Calculations on the Mo self-adatom on the (111) face of BCC Mo (larger supercell (135 sites), unreconstructed surface) with GGA-PBEsol (remark: not checked against measurements; this ideal face wouldn't be stable in equilibrium) yield a formation energy (against the bulk) of 0.22 eV. With optB88-vdW//rev-vdW-DF2, we obtain for SiH adsorbed on Rh(111) already carrying 7.0 SiCl adsorbates per square nanometre (lateral cell area: 1.01 nm²) (remark: the same calculation in rev-vdW-DF2 missed its lab check on clean surfaces) a formation energy (against SiH4(g) and H2(g)) of -1.62 eV and a change in adsorption energy from the clean surface (positive if weaker) of 0.11 eV. With r²SCAN+rVV10//rev-vdW-DF2, we obtain for CH₃C(CH)C(CH₃)CHO adsorbed on the Ru(101̄5) surface (remark: the same calculation in rev-vdW-DF2 missed its lab check) a formation energy (against CH4(g), H2O(g) and H2(g)) of 4.29 eV. Calculations on Mo(cyclo[CCHCHCHCH]) adsorbed on Si-terminated hexagonal MoSi2(10-11) with RPBE//rev-vdW-DF2 (remark: the same calculation in rev-vdW-DF2 missed its lab check) yield a formation energy (against Mo(s), CH4(g) and H2(g)) of 5.92 eV. With DD-PBE0, we obtain for the F_O defect in melt-quenched amorphous InGaZnO₄ (quench rate: 3 K/ps) (on O site, pre-defect bond distances to Zn/In/In = 1.99/2.03/2.05 Å, EC − EF = 0, w.r.t. ½F₂ and ½O₂) (remark: a learned potential made the glass; not checked against measurements; one site in one model; the ion has left its site, so it's more like an interstitial near a neutral vacancy) a formation energy (charge -1) of -0.12 eV. Calculations on Ir(acac)(CO) adsorbed on the Ir(111) surface (acac: acetylacetonate) with r²SCAN+rVV10//rev-vdW-DF2 (remark: the same calculation in rev-vdW-DF2 missed its lab check) yield a formation energy (against Ir(s), CH4(g), H2O(g) and H2(g)) of 6.72 eV.